K$_{2}$Hg$_{3}$Ge$_{2}$S$_{8}$ in C2, No. 5 was studied in r2SCAN+rVV10, where its rms vibrational amplitude of potassium along a single axis at T = 0 K equals 0.067 Å, its rms vibrational amplitude of mercury along a single axis at T = 0 K equals 0.044 Å, its rms vibrational amplitude of germanium along a single axis at T = 0 K equals 0.043 Å and its rms vibrational amplitude of sulfur along a single axis at T = 0 K equals 0.058 Å.
Ho2 Pb1 S4 in Pnma was studied in r²SCAN (remark: 4f levels left out), where its calculated band gap with SOC equals 2.26 eV and its calculated direct gap E$_{g}$,dir with spin-orbit coupling included equals 2.47 eV.
Sc4SnBiN2 in P-6m2 was studied in r²SCAN, where its daylight transmittance of a 10 nm film equals 31 %.
Within r2SCAN with HSE06 band edges, $\mathrm{V_{Hf}}$ in BaHfN$_{2}$ in P4/nmm, No. 129 is found to have a zero-phonon line for hole capture in charge state -1 of 1.37 eV, a relaxation energy for hole capture in charge state -1 of 0.62 eV, a mean energy of the phonons coupled to hole capture by a centre of charge -1 of 78 meV, a ΔE$_{b}$ (classical, nonradiative hole capture, q = -1) of 0.23 eV, a photoluminescence peak energy for radiative recombination of a valence-band hole with the defect in charge state -1 of 0.75 eV and an emission linewidth at room temperature for hole capture by the -1 charge state of 0.54 eV.
FeNi$_{15}$Sb$_{4}$ in P4/mmm, No. 123 was studied in r2SCAN+SOC, where its orbital contribution to the Fe magnetic moment with spins oriented along the c axis equals 0.052 Bohr magnetons and its Fe orbital moment for magnetization along the a axis equals 0.052 Bohr magnetons.
NiPd$_{3}$Ga in C2/m, No. 12 was studied in r²SCAN, where its unsigned quadrupole coupling constant (QCC) of Ga equals 18.8 MHz and its highest Ga NQR frequency equals 10.3 MHz.
Within HSE06+SOC, TaSe3 in P21/m is found to have an intrinsic S(900 K) along the σ$_{max}$ axis of -5 μV/K and an undoped Seebeck coefficient along the second-best conducting direction at 900 K of -29 μV/K.
Within HSE06+SOC, an In$_{0.25}$Al$_{0.75}$N/Al$_{0.3125}$Ga$_{0.6875}$N heterostructure, strained to GaN (0001) (remark: this method failed a lab check: barrier for holes) is found to have a valence band offset ΔE$_{v}$ (positive if lower in Al$_{0.3125}$Ga$_{0.6875}$N) of -0.084 eV.
NiAgAu in P4/nmm, No. 129 was studied in r2SCAN+SOC, where its orbital contribution to the Ni magnetic moment with spins oriented along the c axis equals 0.064 Bohr magnetons.
Within r2SCAN+rVV10 and r2SCAN, Ba$_{2}$Bi$_{2}$O$_{2}$S$_{3}$ in C2/m, No. 12 is found to have a conduction-band polaron mass of 1.0 mₑ.
V$_{2}$CrNi in P4/mmm, No. 123 was studied in r2SCAN+SOC, where its E$_{MCA}$ equals -0.0079 meV per magnetic atom.
Rb2AuTaSe4 in Fddd was studied in r2SCAN+rVV10, where its unsigned quadrupole coupling constant (QCC) of Au equals 174 MHz, its highest Au NQR frequency equals 87.4 MHz and its EFG asymmetry (Ta) equals 0.24.